Computed values

DFT (r2SCAN) gives Zn₄Sn₃O₁₀ (space group Pmn2₁) a r2SCAN high-frequency relative permittivity of 4.28.
strained cells' levels (r²SCAN, without spin-orbit coupling) predicts that Ge₃Ir₂Te₃ (space group R3̄) (temperature: 300, bands: hse06, carriers: holes, doping: 19) has a valence-band deformation potential of 2.7 eV.
DFT (r2SCAN) gives the (0001) surface of IrSn (space group P-62m) a surface formation energy of 1.23 J/m2.
full matrix elements in PBEsol, on HSE06's bands predicts that LiAsO₃ (space group R3c) (carriers: electrons) has a μ_e from full e–ph matrix elements of 97 cm²/Vs.
DFT (r2SCAN) gives ZnHf₂Zr₃Ta₂O₁₆ (space group P1) a ΔH_f of -3.36 eV per atom.
DFT (r2SCAN) gives NiTe2 (space group Pa-3) a net magnetic moment μ of 0.00 μB per atom.
Boltzmann equation in r²SCAN predicts that Rb10Cu2Cd3Sn3Sb2 (space group Cmcm) (temperature: 300) has a directionally averaged lattice contribution to the thermal conductivity at 300 K (DFT, r2SCAN) of 0.35 W/mK, a mean phonon Γ/ω at 300 K (r2SCAN BTE) of 7.33 % and a fractional contribution of intermode tunnelling to κ_ph at T = 300 K from the phonon Boltzmann equation in r2SCAN of 45.74 %.
DFT (r2SCAN) predicts that Cu2Re3O9 (space group P6/mmm) has a minimum plasma energy over polarizations of 1.48 eV, a second-largest principal plasma energy ħω_p as a fraction of the largest of 1, a solar absorptance α_s (flat surface) of 52 %, a visible light transmission (VLT) at 10 nm film thickness of 58 %, a localized surface plasmon resonance quality factor −ε_1/ε_2 at 633 nm of 0.33 and a R(633 nm) of 48 %.
DFT (r2SCAN) predicts that a (001) slab of ZrO (space group C2/m) has a surface formation energy of 1.38 J/m2.
DFT (r2SCAN) gives a (101) slab of Na₂W₂O₅N (space group P4/mmm) a surface formation energy of 1.12 J/m2.
r²SCAN+U gives Ti4GeV2O15 (space group C2/c) a net magnetic moment μ of 0.00 μB per atom.
r²SCAN+rVV10 predicts that Ge₄S₅ (space group P3̄m1) has a density of 4.26 g/cm^3, an energy above the convex hull of competing phases of 111 meV per atom, an E_coh per atom of 3.74 eV per atom and a N(E_F) of 0.29 per eV per atom.